Computed values

[HSE06@PBE] WMoS4, 2D form: VBM depth below vacuum = 6.00 eV
[HSEsol] SbNbC2, 2D form (remark: doubtful): VBM depth below vacuum = 6.34 eV
[DFT-PBE] SnZnTe2, sheet, +1.5% biaxial strain in its plane (remark: doubtful): VBM depth below vacuum = 5.70 eV
[DFT (r2SCAN)] Mo2SeS3, 2D form (remark: doubtful): VBM depth below vacuum = 5.74 eV